First-principles data

According to r2SCAN on r2SCAN+rVV10 geometries, a surface Ti atom (bonded to 5 O, and to Br of the adsorbate; 2.4 Å below the adsorbate-free surface's top heavy atom) beside reacted HBr (split into Br (on Ti) and H (on O)) on chlorinated rutile TiO2(110), with 2.6 terminal Cl and 2.6 bridging Cl per nm² (coverage 0.87 per nm²) (remark: other products may be lower; less sure, as electrons probably drifted into a level that the hole pulls down) has a Bader charge of Ti (with the core hole, counting its charge) of 2.01 e.